[r2SCAN+rVV10] amorphous SiO₂ film surface with an areal OH density of 4.1/nm², reaction O-[C3H9Si]* + SiH2I2 → O-SiH2I* + [C3H9Si]I at a full inhibitor layer of (dimethylamino)trimethylsilane (bound by SiMe3(NMe2) + H* → SiC3H9* + C2H7N; 2.8 per nm²), less one molecule per cell,, simulation cell cross-section 1.45 nm² (remark: one patch of a glass that a learned potential made; the slab has a lower form): shorter reacting Si–I bond distance at the saddle point = 2.79 Å, TS Si···I distance, longer reacting contact = 3.12 Å, shorter reacting Si–O bond distance at the saddle point = 1.80 Å, TS Si···O distance, longer reacting contact = 2.21 Å